GaY$_3$O$_6$ (Cmc2$_1$, orthorhombic), mobile electrons by r2SCAN with spin–orbit coupling → peak τ-scaled power factor σS²/τ at room temperature 2.8 ×10¹⁰ W/(m K² s), peak τ-scaled power factor σS²/τ at 600 K 7.5 ×10¹⁰ W/(m K² s), peak τ-scaled power factor σS²/τ at 900 K 13 ×10¹⁰ W/(m K² s)
BiLaCaTe (R3m, rhombohedral), mobile electrons by HSE06 with spin–orbit coupling → peak τ-scaled power factor σS²/τ at room temperature 9.9 ×10¹⁰ W/(m K² s), peak τ-scaled power factor σS²/τ at 600 K 26 ×10¹⁰ W/(m K² s), peak τ-scaled power factor σS²/τ at 900 K 46 ×10¹⁰ W/(m K² s)
Pt$_2$Nd$_2$O$_7$ (Fd$\bar{3}$m, cubic), mobile electrons by r2SCAN with spin–orbit coupling (remark: The undoped crystal's own electrons and holes change the coefficient by 10 μV/K or more up to 10¹⁸ per cm³ at 900 K, and the second set's often at heavier doping and lower temperature too. Those values hang on the gap, and on giving electrons and holes the same relaxation time. r2SCAN usually makes a gap too narrow. In the DFT code and without spin-orbit coupling, HSE06 gives these bands a gap of 2.67 eV) → peak τ-scaled power factor σS²/τ at room temperature 7.9 ×10¹⁰ W/(m K² s), peak τ-scaled power factor σS²/τ at 600 K 20 ×10¹⁰ W/(m K² s), peak τ-scaled power factor σS²/τ at 900 K 32 ×10¹⁰ W/(m K² s)
SnHgCuAgS$_4$ (I$\bar{4}$, tetragonal), mobile electrons by HSE06 with spin–orbit coupling → peak τ-scaled power factor σS²/τ at room temperature 1.3 ×10¹⁰ W/(m K² s), peak τ-scaled power factor σS²/τ at 600 K 3.5 ×10¹⁰ W/(m K² s), peak τ-scaled power factor σS²/τ at 900 K 6.5 ×10¹⁰ W/(m K² s)
BaAg2GeS4 (I-42m), holes by r2SCAN with spin–orbit coupling → peak τ-scaled power factor σS²/τ at room temperature 5.5 ×10¹⁰ W/(m K² s), peak τ-scaled power factor σS²/τ at 600 K 15 ×10¹⁰ W/(m K² s), peak τ-scaled power factor σS²/τ at 900 K 26 ×10¹⁰ W/(m K² s)
ordered ZnGe$_{0.5}$Si$_{0.5}$N$_2$ (P2$_1$, monoclinic), hole carriers by r2SCAN with spin–orbit coupling → peak τ-scaled power factor σS²/τ at room temperature 30 ×10¹⁰ W/(m K² s), peak τ-scaled power factor σS²/τ at 600 K 47 ×10¹⁰ W/(m K² s), peak τ-scaled power factor σS²/τ at 900 K 51 ×10¹⁰ W/(m K² s)
chalcopyrite Ga$_{0.5}$Al$_{0.5}$As, mobile electrons by HSE06 with spin–orbit coupling → maximum S²σ/τ at room temperature for abs(S) ≥ 100 μV/K 12 ×10¹⁰ W/(m K² s), maximum S²σ/τ at 600 K for abs(S) ≥ 100 μV/K 61 ×10¹⁰ W/(m K² s)
LaRh3Si2 (P6/mmm), holes by r2SCAN with spin–orbit coupling (remark: The undoped crystal's own electrons and holes change the coefficient by 10 μV/K or more up to 10²¹ per cm³ at 300 K, up to 10²¹ at 600 K and up to 10²¹ at 900 K, and the second set's often at heavier doping and lower temperature too. Those values, of which some even have their sign reversed, hang on the overlap, and on giving electrons and holes the same relaxation time) → peak τ-scaled power factor σS²/τ at room temperature 0.31 ×10¹⁰ W/(m K² s), peak τ-scaled power factor σS²/τ at 600 K 0.19 ×10¹⁰ W/(m K² s)
thiogallate-type Al$_2$CdS$_4$, mobile electrons by r2SCAN with spin–orbit coupling → peak τ-scaled power factor σS²/τ at room temperature 2.2 ×10¹⁰ W/(m K² s), peak τ-scaled power factor σS²/τ at 600 K 6.0 ×10¹⁰ W/(m K² s), peak τ-scaled power factor σS²/τ at 900 K 15 ×10¹⁰ W/(m K² s)
wurtsalt ZrZnN$_2$, hole carriers by r2SCAN with spin–orbit coupling → peak τ-scaled power factor σS²/τ at room temperature 9.0 ×10¹⁰ W/(m K² s), peak τ-scaled power factor σS²/τ at 600 K 34 ×10¹⁰ W/(m K² s), peak τ-scaled power factor σS²/τ at 900 K 72 ×10¹⁰ W/(m K² s)
Ta$_2$CaLi$_2$O$_7$ (Cmcm, orthorhombic), mobile electrons by HSE06 with spin–orbit coupling → peak τ-scaled power factor σS²/τ at room temperature 9.2 ×10¹⁰ W/(m K² s), peak τ-scaled power factor σS²/τ at 600 K 23 ×10¹⁰ W/(m K² s), peak τ-scaled power factor σS²/τ at 900 K 36 ×10¹⁰ W/(m K² s)
BaZnOTe (P63mc), holes by HSE06 with spin–orbit coupling → peak τ-scaled power factor σS²/τ at room temperature 5.7 ×10¹⁰ W/(m K² s), peak τ-scaled power factor σS²/τ at 600 K 12 ×10¹⁰ W/(m K² s), peak τ-scaled power factor σS²/τ at 900 K 18 ×10¹⁰ W/(m K² s)
CrCaO$_4$ (I4$_1$/amd, tetragonal), mobile electrons by HSE06 with spin–orbit coupling → peak τ-scaled power factor σS²/τ at room temperature 4.6 ×10¹⁰ W/(m K² s), peak τ-scaled power factor σS²/τ at 600 K 12 ×10¹⁰ W/(m K² s), peak τ-scaled power factor σS²/τ at 900 K 19 ×10¹⁰ W/(m K² s)
Ag$_3$SO$_4$F (P$\bar{4}$3m, cubic), mobile electrons by r2SCAN with spin–orbit coupling → peak τ-scaled power factor σS²/τ at room temperature 2.7 ×10¹⁰ W/(m K² s), peak τ-scaled power factor σS²/τ at 600 K 7.7 ×10¹⁰ W/(m K² s), peak τ-scaled power factor σS²/τ at 900 K 14 ×10¹⁰ W/(m K² s)
SiP$_2$O$_7$ (P2$_1$/c, monoclinic), hole carriers by r2SCAN with spin–orbit coupling → peak τ-scaled power factor σS²/τ at room temperature 9.5 ×10¹⁰ W/(m K² s), peak τ-scaled power factor σS²/τ at 600 K 20 ×10¹⁰ W/(m K² s), peak τ-scaled power factor σS²/τ at 900 K 28 ×10¹⁰ W/(m K² s)
ordered Sr$_{0.8}$Ca$_{0.2}$S (I4/mmm, tetragonal), mobile electrons by HSE06 with spin–orbit coupling → peak τ-scaled power factor σS²/τ at room temperature 10 ×10¹⁰ W/(m K² s), peak τ-scaled power factor σS²/τ at 600 K 24 ×10¹⁰ W/(m K² s), peak τ-scaled power factor σS²/τ at 900 K 43 ×10¹⁰ W/(m K² s)